First-principles data

r²SCAN+rVV10 gives the reaction MoCl5 → MoCl4* + Cl* at a full inhibitor layer of butylamine (bound by BuNH2 → C4H10N* + ½ H2; 6.1 per nm²), less one molecule per cell, on clean tungsten (110) surface (surface cell area 1.48 nm²) (remark: not checked against measurements; other bonds change too; the inhibitors move aside, over an unknown barrier) a reaction energy before product desorption, relative to the separated reactants of -3.89 eV.